Simulation summary

When H loss from cyclic C(CH2CH3)CH2CH2CH2CH* to cyclic C(CH2CH3)CH2CH2CHCH* and adsorbed H on Al-terminated Ni2Al3(10-11) is calculated with RPBE//rev-vdW-DF2, the forward barrier E_a,fwd, referenced to the adsorbed reactant is 1.02 eV and the E_a,app (from the gas-phase reactant) is 0.63 eV. We ran LAK on r²SCAN geometries on a Ga atom (bonded to 5 O; 3.13 Å from the defect) at an O vacancy (charge +2; the missing O was bonded to 3 Ga; nearest metals Ga at 1.9 Å, Ga at 1.9 Å, Ga at 2.0 Å, Ga at 3.1 Å and Ga at 3.2 Å) in amorphous Ga2O3 (remark: such values missed their lab check; a learned potential made the glass; the sign means little, as η is near 1) and found that its quadrupole interaction constant C_Q of the ⁷¹Ga nucleus is -8.3 MHz. When an O atom (neighbours Zn at 1.91 Å (which has 4 O), Zn at 1.94 Å (4 O), In at 2.01 Å (5 O); 3.25 Å from the defect) at an O vacancy (charge +2; the missing O was bonded to 1 In, 1 Ga and 1 Zn; nearest metals Zn at 2.2 Å, In at 2.2 Å, Ga at 2.3 Å, Zn at 3.3 Å and In at 3.4 Å) in non-crystalline In–Ga–Zn oxide with [In]:[Ga]:[Zn] = 4:2:3 is calculated with LAK with a full core hole on r²SCAN geometries (remark: such values missed their lab check; a learned potential made the glass), the O K-edge XAS onset shift vs. the same atom in the defect-free structure is -1.66 eV and the O K-edge XAS spectral centroid relative to that of the same atom in the absence of the defect is -0.04 eV. We ran r²SCAN-D4//ωB97X-D3(BJ) on gaseous SeMe(NiPr2) (name: (diisopropylamido)(methyl)selenium) (remark: not checked against measurements) and found that its vertical IP is 7.54 eV, its AEA (anion consists of loosely bound fragments) is 0.41 eV and its negative-ion vertical detachment energy (ion made up of loosely held fragments) is 2.08 eV. We ran HSE06 ΔSCF on r²SCAN+rVV10 geometries on a Si atom (bonded to 2 H and 2 N, and to O of the surface) of intact adsorbed SiH2(NEt2)2 on hydroxylated monoclinic ZrO2(-111) surface (4.5 bridging OH/nm²) (adsorbate coverage of 0.75 per nm²) (remark: not checked against measurements; a bond of the surface opens) and found that its Si 2p3/2 core-level binding-energy shift relative to Si bonded to 2 H and 2 N in gaseous SiH2(NEt2)2 is -0.34 eV. When the band of the Si-Si stretch of SiH2 bonded to two Si (mixed with the Si-Si stretch of SiH3 bonded to Si; one mode per cell) at the reacting site after the step Si2H6(g) → Si2H5* + H* (at the two atoms of one dimer (bare Si and bare Si)) on clean Si0.5Ge0.5(001)(2×1) (A_cell = 2.5 nm²) is calculated with r²SCAN+rVV10 (remark: the product may have lower forms), the harmonic frequency is 473 1/cm and the ω_harm (D in place of H) is 430 1/cm. We ran HSE06+D3(BJ) on an S vacancy near the interface between amorphous SiO2 and monolayer MoS2, SiO2 on top (1.5 Å into the monolayer MoS2 from interface 1, at a site bonded to 3 Mo, Fermi level at the VBM of monolayer MoS2, against orthorhombic S8) (remark: one site in one model; a broken-symmetry spin state; not checked against measurements) and found that its E_form(q = -1) is 4.90 eV. We ran r²SCAN+rVV10 on a single Hf adatom on W(110) (remark: this method missed its lab check on metal adatoms) and found that its ΔE_ads from the free atom (negative = exothermic) is -6.660 eV. When InGaZnO4 (R3m) doped with germanium to 4.9×10²⁰ atoms/cm³ (4% of the zinc sites) (crystalline, Ga and Zn in distinct layers, ordered neutral dopants, lattice constants fixed at pristine r2SCAN values, SOC neglected) is calculated with LAK on r²SCAN geometries (remark: not checked against measurements), the Fermi level relative to the conduction band minimum is 1.105 eV. We ran LAK on r²SCAN geometries on an O atom (bonded to 3 In and 1 Ga; 3.56 Å from the defect) at an O vacancy holding two H (charge +2; as one H on metal and a hydroxyl; the missing O was bonded to 3 In and 1 Ga; nearest metals Ga at 2.0 Å, In at 2.1 Å, In at 2.2 Å, In at 2.4 Å and In at 3.6 Å) in amorphous In-Ga oxide (In:Ga = 3:1) (remark: such values missed their lab check; a learned potential made the glass) and found that its ¹⁷O quadrupolar coupling constant C_Q is -2.16 MHz. When an O atom (bonded to 3 In; 3.77 Å from the defect) at an O vacancy (charge 0; the missing O was bonded to 3 In and 1 Ga; nearest metals In at 2.0 Å, In at 2.1 Å, In at 2.1 Å, Ga at 2.3 Å and Ga at 4.0 Å) in amorphous In-Ga oxide (In:Ga = 2:1) is calculated with LAK on r²SCAN geometries (remark: such values missed their lab check; a learned potential made the glass; it may ionize in a larger cell), the ¹⁷O quadrupolar coupling constant C_Q is -5.12 MHz. We ran DLPNO-CCSD(T)/CBS//B3LYP-D4 plus ωB97M-V/SMD solvation on neutral Al–N bond hydrolysis in Al(OH)2(H2O)–NHAl(OH)2(H2O) (AlN cluster model) in water (hydrolytic cleavage in neat water with 3 additional explicit waters) (remark: this method missed its lab check; the metal has fewer neighbors than in many solids, so may react far more easily than its film; the metal may hold too few waters; ωB97M-V's barriers on metals are below measured ones; forms with a further bridge, which can be much lower, were left out) and found that its log10 k (Eyring, per bond, k in s⁻¹, 25 °C, pure water) is 2.3. We ran ωB97M-V/C-PCM//B3LYP-D4 on Si–N bond scission by aqueous HF/HCl in the SiN_x model cluster Si(OH)F2-NHSiH3 (with 3 extra water molecules treated explicitly, 1 mol L⁻¹ preassembled etchant, via an associative pathway) (remark: this method missed its lab check) and found that its Gibbs energy change ΔG for forming the prereaction complex from the separated reactants at 25 °C is 25.7 kJ mol⁻¹, its free energy of TS1 (Si–F formation with H transfer) relative to the isolated reactants at 25 °C is 37.2 kJ mol⁻¹, its ΔG(separated reactants → intermediate adduct) at 25 °C is -20.8 kJ mol⁻¹ and its Gibbs free energy change from the separated reactants to the product complex at 25 °C is -53.3 kJ mol⁻¹. When an O atom (bonded to 2 Ga and 1 Zn at 1.87 to 1.96 Å) in non-crystalline In–Ga–Zn oxide with [In]:[Ga]:[Zn] = 1:3:2 (melt-quench model no. 6, without defects) is calculated with DFT-r2SCAN (remark: such values missed their lab check; a learned potential made the glass), the ¹⁷O quadrupolar coupling constant C_Q is 4.47 MHz and the EFG asymmetry parameter η is 0.63. We ran PBEsol on r²SCAN geometries on an Ag_Ir center in IrSi in Pnma, orthorhombic (remark: not checked against measurements) and found that its dissolution energy of Ag with elemental bulk Ag and Ir as reference states is 1.36 eV. We ran r²SCAN+rVV10 on a T-phase (P4mm) PbTiO3 (001) layer between two grounded Al (001) contacts (16 cation planes thick, ending in TiO2 below and PbO above, fcc Al strained to fit the film, abrupt single-domain model, polarized away from the top interface, at the interface that the polarization points away from) (remark: not checked against measurements; an electrode reconstructed) and found that its height of the first electrode layer above the film's outermost cations is 2.69 Å, its vertical buckling in the electrode's terminating layer at the interface is 0.89 Å, its Bader charge summed over the near half of the electrode, per interface area is 4.49 e/nm², its average Bader charge of the film's outermost O atoms is -1.50 e and its maximum height of the film's O atoms above its outermost cation plane is 0.49 Å. We ran HISS on F on O's site in cubic Y2O3 in Ia-3 (net spin 0 μB at charge +1 and 1 μB at charge 0) (remark: such values missed their lab check) and found that its Franck–Condon energy E_FC in final charge state +1, from the ground-state geometry of initial charge state 0 is 1.47 eV, its dimensionless Huang–Rhys coupling constant S for the defect relaxing in charge state +1 from its charge 0 geometry is 39, its effective phonon energy ħΩ in charge state +1, along the +1/0 configuration coordinate is 34 meV and its effective phonon energy ħΩ in charge state 0, along the +1/0 configuration coordinate is 34 meV. When a Mn_Al center in rhombohedral perovskite AlLaO3 (charge-state-specific ground-state geometry) is calculated with DD-r²SCAN (remark: not checked against measurements), the E(0/-) - E_VBM is 4.01 eV. When a Be_V center in VN in P-6m2, hexagonal is calculated with optB86b-vdW on r²SCAN geometries (remark: not checked against measurements; a structure wasn't relaxed in its final electronic state), the dissolution energy of Be with elemental bulk Be and V as reference states is 3.51 eV. When the reaction Ru(C6H6)(chd)* + O* → Ru(chd)* + cyclo[CH(O)CHCHCHCHCH]* on Ru(10-11) (chd: 1,3-cyclohexadiene) is calculated with harmonic transition-state theory on RPBE//rev-vdW-DF2 (remark: only an estimate, as no saddle converged), the log10(k_f/s⁻¹) at 200 °C, per site at unit coverages is 1.7, the log10(k_f/s⁻¹) at 300 °C, per site at unit coverages is 3.6 and the log10(k_f/s⁻¹) at 400 °C, per site at unit coverages is 5.0. When an O atom (bonded to 2 In and 1 Zn; 3.74 Å from the defect) at an O vacancy (charge +2; the missing O was bonded to 3 In and 1 Zn; nearest metals In at 2.2 Å, In at 2.3 Å, Zn at 2.7 Å, In at 2.7 Å and In at 3.4 Å) in a-InZnO (In:Zn = 5:1) is calculated with LAK on r²SCAN geometries (remark: such values missed their lab check; a learned potential made the glass), the ¹⁷O quadrupolar coupling constant C_Q is 4.26 MHz. When the etch step CH3F(g) → CH3 (on 1 O) + F (on 1 Al) (CH3F breaking its C-F bond) on bare α-Al2O3(1-102) slab (1.22 nm² slab model) is calculated with r²SCAN+rVV10, the dipole change Δμ per cell along the outward surface normal (adsorbed-product state minus starting surface) is -0.14 e Å. We ran r²SCAN+rVV10 on a bilayer of BiTeCl (Te-Bi-Cl from the bottom) on BiTeCl (Cl-Bi-Te from the bottom) sliding from AcB CaB to AcB AbC stacking (registry given bottom first, anions in caps) (remark: this method missed its lab check) and found that its width of a shear domain wall in the Frenkel–Kontorova model is 2.92 nm. We ran DFT-PBEsol on polar orthorhombic (Pca21) Hf0.5Zr0.5O2 with Ba on 3.12% of the cation sites and compensating vacancies on 1.56% of the O sites (biaxially strained (-1%) (001) film, single Zr16Hf15BaO63 SQS, coherent polarization reversal, O-crossing path through Pbcm (cation planes traversed)) (remark: the same calculation in r2SCAN+rVV10 missed its lab check; real films switch at far lower fields) and found that its E_c,int from the path's maximum slope, forward direction is 17.8 MV/cm and its intrinsic coercive field for backward switching, from the steepest slope of the energy path is 19.5 MV/cm. When the gas-phase protolysis Sc(MeCp)3 + HCOOH → Sc(HCOO)(MeCp)2 + MeCpH (MeCpH: 1-methylcyclopentadiene) is calculated with transition-state theory with Eckart tunneling on ωB97M-V//ωB97X-D3(BJ) (remark: this method missed its lab check on rates; overstated, as the saddle lies below the reactants), the decadic logarithm of the fraction of reactive collisions in the infinite-pressure limit at 100 °C is -0.2, the decadic logarithm of the fraction of reactive collisions in the infinite-pressure limit at 200 °C is -1.2, the decadic logarithm of the fraction of reactive collisions in the infinite-pressure limit at 300 °C is -1.9 and the decadic logarithm of the fraction of reactive collisions in the infinite-pressure limit at 400 °C is -2.5. We ran rev-vdW-DF2 on an ordered monolayer of the alkyne C10H18 (C-H* + R-C≡CH → C-CH=CHR*, R = octyl) on diamond(111), with one H on each top C atom (5.21 molecules per nm², 2 per cell) and found that its number of tail bonds in the gauche conformation is 0 per cell, its mean number of surface anchoring bonds is 1 per molecule and its mean bond length from the molecule's C to the surface's C is 1.53 Å. When the H_i–V_Au pair in Au in Fm-3m, cubic is calculated with LAK + defect scattering theory, the residual resistivity per atomic percent in the dilute limit is 3.91 μΩ cm per at.%. When the gas-phase dissociation Zr(NMe2)(OH)3 → Zr(NMe2)(OH)2 + OH is calculated with CCSD(T)//ωB97X-D3(BJ) (remark: not checked against measurements), the dissociation energy at 0 K is 5.36 eV. When polar orthorhombic (Pca21) Hf0.75Zr0.25O2 with Sc on 12.5% of the cation sites and compensating vacancies on 3.12% of the O sites (cell and ions relaxed to zero stress, single Hf21Zr7Sc4O62 SQS cell) is calculated with DFT-HSE06, the one third of the trace of the static dielectric tensor at fixed strain is 24.3, the static dielectric constant for E ∥ a (long axis), clamped cell is 19.1, the ε_b at fixed strain (static) is 23.5 and the polar-axis (c) static dielectric constant, strain-clamped is 30.3. When an O atom (bonded to 1 In and 2 Ga; 3.03 Å from the defect) at an O vacancy (charge 0; the missing O was bonded to 1 In, 2 Ga and 1 Zn; nearest metals Ga at 1.5 Å, Zn at 1.8 Å, In at 2.3 Å, Ga at 2.8 Å and Zn at 3.1 Å) in non-crystalline In–Ga–Zn oxide with [In]:[Ga]:[Zn] = 1:4:1 is calculated with HSE06 on r²SCAN geometries (remark: such values missed their lab check; a learned potential made the glass), the ¹⁷O quadrupolar coupling constant C_Q is 4.38 MHz. When an O atom (bonded to 4 Zn; 2.88 Å from the defect) at interstitial H (charge +1; as a hydroxyl; nearest metals Zn at 2.4 Å, Zn at 2.4 Å, Zn at 2.6 Å, In at 2.6 Å and In at 2.9 Å) in a-InZnO (In:Zn = 1:3) is calculated with LAK on r²SCAN geometries (remark: such values missed their lab check; a learned potential made the glass), the ¹⁷O quadrupolar coupling constant C_Q is 2.59 MHz. When a Tc_Ti center in rutile TiO2 in P42/mnm, tetragonal (μ_tot(q = +3) = 0 μB, μ_tot(q = +2) = 1 μB) is calculated with DFT-r2SCAN (remark: depends on the cell's size; the host also self-traps holes; such barriers missed their lab check, and real ones can be far lower), the classical barrier for hole capture at charge state +2 (configuration-coordinate diagram) is 0.00 eV and the Marcus-theory energy barrier to hole capture, initial charge +2 is 0.00 eV.